Calculated properties

Formula & Symmetry & Functional & Result \\
\hline
BaHfB$_2$O$_6$ & R$\bar{3}$ & r²SCAN & electron density of states mass 1.4 m_e; effective density of conduction states at 300 K 4.3e+19 per cm³; distance to the next conduction band 0.36 eV; hole mass 3.4 m_e; hole density of states mass 4.0 m_e; effective density of valence states at 300 K 2e+20 per cm³ \\
CuNiCr2O8 & C2/m & r2SCAN+U & volume 11.8 Å³/atom \\
MoMn2GeN & P4/mbm & r²SCAN & shear modulus 72.4 GPa; Young's modulus 187 GPa; Poisson ratio 0.29; density 7.80 g/cm³; hydrostatic bulk modulus 143 GPa; universal anisotropy index 0.34 \\
BiPd$_3$Sr$_2$ & R$\bar{3}$m & r²SCAN & mean Bader basin volume (Sr) 19.0 Å³; mean Bader basin volume (Pd) 23.8 Å³; mean Bader basin volume (Bi) 27.9 Å³ \\
LiTaCoGa & F-43m & r2SCAN shifted to the HSE06 gap & refractive index at long wavelengths 4.41; electronic permittivity 19.4; refractive index at 589 nm 6.10; onset of direct absorption at 1 per μm 2.01 eV; theoretical onset above band gap 0.44 eV; onset of direct absorption at 10 per μm 2.20 eV \\
La2Pd4InSn & P-3m1 & r²SCAN & width of hyperbolic range 0.00 eV; mean interband ε2 from 800 to 2500 nm 28 \\
IrMgBa$_2$O$_6$ & Fm$\bar{3}$m & HSE & theoretical least direct gap 1.76 eV \\
WNbTaTi & Cmm2 & r²SCAN & nearest neighbours (Ti–W) 2.72 Å; nearest neighbours (Ta–W) 2.78 Å; nearest neighbours (Nb–Nb) 2.80 Å \\
Zn$_2$AgMg$_4$Sr & R$\bar{3}$m & r²SCAN & reflectance (450 nm) 74 %; reflectance (550 nm) 75 %; reflectance (633 nm) 75 %; reflectance (650 nm) 74 % \\
GaIrLa$_3$ & P$\bar{1}$ & r²SCAN & field gradient Vzz (Ga) -3.32 ×10²¹ V/m²; field gradient's asymmetry (Ga) 0.22; quadrupole coupling size (Ga) 13.7 MHz; highest NQR line (Ga) 6.92 MHz \\
Al$_2$GaV & I$\bar{4}$m2 & r²SCAN & mean Bader basin volume (V) 13.5 Å³; mean Bader basin volume (Ga) 19.7 Å³; mean Bader basin volume (Al) 11.9 Å³ \\
RhPd2Pt2 & C2/m & r2SCAN+SOC & magnetic anisotropy constant 3.44 MJ/m³; magnetic anisotropy energy 1.6 meV per magnetic atom; magnetic anisotropy field 20 T; magnetic hardness parameter 4.86; bound on the energy product 36 kJ/m³; spin magnetisation 0.43 T \\
Pt$_4$Sr$_2$As$_2$P & I$\bar{4}$m2 & r²SCAN & mean Bader basin volume (Sr) 17.0 Å³; mean Bader basin volume (Pt) 23.2 Å³; mean Bader basin volume (As) 18.1 Å³; mean Bader basin volume (P) 16.2 Å³ \\
C$_{12}$H$_{13}$N$_3$O$_2$S & P$\bar{1}$ & r2SCAN+rVV10 & mean Bader basin volume (C) 10.2 Å³; mean Bader basin volume (H) 5.8 Å³; mean Bader basin volume (O) 17.1 Å³; mean Bader basin volume (N) 14.9 Å³; mean Bader basin volume (S) 5.4 Å³ \\
IrY$_2$O$_6$ & P2$_1$/c & r²SCAN & distance to the next valence band of its spin 0.12 eV \\
MnLuF$_7$ & P2$_1$/m & r2SCAN+U & mean Bader charge (Lu) 2.43 e; mean Bader charge (Mn) 2.32 e; mean Bader charge (F) -0.68 e \\
Sr2ZnReO6 & I4/m & HSE & theoretical least direct gap 0.80 eV \\
ordered BaZn$_2$Sn$_{0.5}$Ge$_{1.5}$ & P$\bar{4}$m2 & r²SCAN & bulk modulus 58 GPa \\
RuLi$_2$Na$_3$O$_6$ & C2/m & r²SCAN & resistivity times mean free path along worst axis 76.9 ×10⁻¹⁶ Ω m²; spin polarisation of current 100 % \\
YBiGeO5 & Pbca & HSE & theoretical band gap 4.85 eV \\
Rh$_2$CoSc$_3$ & P4/mmm & r2SCAN+SOC & orbital moments (spins along c, Co) 0.039 μB; orbital moments (spins along c, Rh) -0.001 μB; orbital moments (spins along a, Co) 0.040 μB; orbital moments (spins along a, Rh) 0.004 μB \\
SnAuSc$_2$ & I4/mmm & r²SCAN & volume 20.6 Å³/atom \\
AuFeY$_4$ & C2/c & r²SCAN & log moment slope with log volume 0.84; hydrostatic bulk modulus 45.4 GPa \\
PdVSe4 & C2/m & r2SCAN+rVV10 & mean Bader charge (Pd) 0.30 e; mean Bader charge (V) 1.42 e; mean Bader charge (Se) -0.43 e \\